Calculated properties

Calculations on a (110) thin film of GdCu (about 12 Å thick) with GGA-PBEsol yield an E_vac − E_F of 3.1 eV.
Calculations on the (100) surface of Y8RuCu2 [C2/m] (8.1 Å film) with r2SCAN+D3(BJ)-ATM yield an E_vac − E_F of 3.0 eV.
With DFT-LDA, we obtain for a (010) thin film of ScAsTe (about 8 Å thick (on the ordered crystal's own axes)) an E_vac − E_F of 4.6 eV.
Calculations on orthorhombic NbRu6Al5 (001) [Immm] (12.7 Å film) with r2SCAN+SOC yield an E_vac − E_F of 4.7 eV.
Calculations on the (100) surface of D023 ZrAl3 [I4/mmm] (6.0 Å film) with DFT-LDA yield an E_vac − E_F of 4.5 eV. Measurements on ZrAl3 (phase not stated) find a work function of 3.31 eV (1400 K, approximate).
Calculations on orthorhombic VCoAs (001) [Pnma] (10.3 Å film) with DFT-LDA yield an E_vac − E_F of 4.2 eV.
Calculations on the (11-20) surface of Sr3Ni3Ga4 [R3m] (20.5 Å film) with r2SCAN+rVV10 yield an E_vac − E_F of 3.0 eV.
Calculations on tetragonal FePtNi2 (100) [I-4m2] (3.6 Å film) with GGA-PBEsol yield an E_vac − E_F of 5.0 eV.
Calculations on tetragonal TiRh5Ga4 (101) [P4/mmm] (11.5 Å film) with HSE yield an E_vac − E_F of 4.0 eV.
Calculations on CsCl-type LuCd (110) [Pm-3m] (15.3 Å film) with GGA-PBEsol yield an E_vac − E_F of 3.9 eV.
Calculations on a Ta-for-Hf substitution (Ta_Hf) in a sheet of ordered Hf0.5Ti0.5S2 (1 in 6) with mBEEF (remark: doubtful) yield an E_vac − E_F of 5.7 eV.
With GGA-PBEsol, we obtain for cubic YScInAl (110) [F-43m] (12.5 Å film) an E_vac − E_F of 3.7 eV.
With GGA-PBEsol, we obtain for tetragonal Sc4Ge2O (100) [I4/mmm] (8.3 Å film) an E_vac − E_F of 3.2 eV.
Calculations on the (10-11) surface of La2Pd6In [P-3m1] (7.7 Å film) with r²SCAN yield an E_vac − E_F of 2.8 eV.
With HISS, we obtain for orthorhombic Hf3NiGe2 (001) [Pnma] (10.2 Å film) an E_vac − E_F of 4.3 eV.
With GGA-PBEsol, we obtain for monoclinic Zr3Cr2N5 (100) [C2/m] (17.5 Å film) an E_vac − E_F of 4.5 eV.
Calculations on tetragonal Ta3Mo (100) [I4/mmm] (6.9 Å film) with r2SCAN+SOC yield an E_vac − E_F of 4.8 eV.
Calculations on hexagonal Zr2PbC (11-20) [P63/mmc] (8.4 Å film) with vdW-DF yield an E_vac − E_F of 3.1 eV.
With r²SCAN, we obtain for trigonal AuCu3Sn2Bi2 (11-20) [P3m1] (4.3 Å film) an E_vac − E_F of 4.3 eV.
Calculations on hexagonal Ba3IrC3N3 (0001) [P63/m] (8.6 Å film) with r²SCAN yield an E_vac − E_F of 1.8 eV.
Calculations on tetragonal Sc2CoSi2 (100) [P4/mbm] (15.2 Å film) with GGA-PBEsol yield an E_vac − E_F of 3.6 eV.
With DFT-LDA, we obtain for the (100) surface of Zr4NiGa [I422] (13.3 Å film) an E_vac − E_F of 3.4 eV.
Calculations on tetragonal MgZr (110) [P4/nmm] (10.8 Å film) with GGA-PBEsol yield an E_vac − E_F of 3.6 eV.
With r²SCAN, we obtain for tetragonal Ba2Zn (101) [I4/mcm] (8.2 Å film) an E_vac − E_F of 2.4 eV.